Q: What does r2SCAN meta-GGA give for CaPd5AlGa (Cmcm)?
A: The density is 8.770 g/cm³, the mean distance to the nearest neighbour is 2.649 Å, the lattice constant a is 5.847 Å, the lattice constant b is 14.79 Å and the lattice constant c is 5.858 Å.

Task: estimate the PET-MAD-S 1.6 (machine-learned potential) result for Au2Pb3 (P63/mmc) ((0001)-plane biaxial strain: +1%, cell clamped out of plane).
Answer: energy relative to the unstrained cell 1.967 meV/atom and mean in-plane stress, positive in tension 1.137 GPa

Q: What does DFT-LDA give for NbRuGe (P-6m2)?
A: The formation energy is -0.43 eV per atom.

Q: What does DFT (PBEsol) give for Mg2Pb5S5Se2 (Cm) (-1% uniaxial strain along [010])?
A: The hole mass (harmonic mean over directions) is 0.261 m_e, the energy relative to the unstrained cell is 0.523 meV/atom and the uniaxial stress, positive in tension is -0.649 GPa.

Task: estimate the HSE06 hybrid DFT result for ZrTe (F-43m).
Answer: calculated band gap 0.00 eV

Task: estimate the r2SCAN meta-GGA result for Hf2WCo3AlGe2 (Pm).
Answer: volume 14.4 Å³ per atom

Task: estimate the DFT (PBEsol) result for InGa2B3As6 (P3m1).
Answer: bulk modulus 87 GPa

Task: estimate the r2SCAN meta-GGA result for Sc6WO12 (R-3) (remark: doubtful).
Answer: mean electron effective mass 4.66 electron masses

Task: estimate the MS2 result for NiAs-type MoN (P63/mmc) (+5.4% shear strain between [11-20] and [1-100]).
Answer: density of states within about 0.2 eV of the Fermi level 0.478 states/eV per atom and mean Fermi velocity 6.778 10⁵ m/s

Q: What does WC give for Ga2AlTe4 (P1)?
A: The density of states within about 0.4 eV of the Fermi level is 0.231 states/eV per atom.

Q: What does PET-OMAD-S (machine-learned potential) give for CdLaCuAsP (Cm)?
A: The shear modulus (Hill average) is 14.19 GPa, the Young's modulus (Hill average) is 39.59 GPa, the Poisson's ratio (Hill average) is 0.395, the longitudinal speed of sound in a polycrystal is 3.542 km/s, the transverse speed of sound in a polycrystal is 1.476 km/s and the elastic Debye temperature is 178.9 K.

Task: estimate the DFT (PBEsol) result for B2Al5As4Bi3 (R3m) (external pressure of 4 GPa).
Answer: volume 22.3 Å³ per atom

Q: What does r2SCAN meta-GGA give for L21 PrAg2In (remark: not the ground state; doubtful: the run may have ended in a false, metastable or unconverged electronic or spin state)?
A: The net magnetic moment is 0.56 μB per atom.

Q: What does TM give for ZrW2AlC2 (P63/mmc)?
A: The formation energy is -0.39 eV per atom.

Task: estimate the r2SCAN+D3(BJ) result for Sn2PSe2 (R-3m) (uniaxial [11-20] strain of -0.8%).
Answer: density of states within about 0.2 eV of the Fermi level 0.220 states/eV per atom, energy relative to the unstrained cell 0.478 meV/atom and uniaxial stress, positive in tension -0.854 GPa

Q: What does DFT (PBEsol) give for Sc2Pd3ZnSi4 (P-4m2)?
A: The density is 6.211 g/cm³, the mean distance to the nearest neighbour is 2.487 Å, the lattice constant a is 3.788 Å, the lattice constant c is 10.94 Å and the mean distance from the Sc site to its 16 nearest neighbours is 3.130 Å.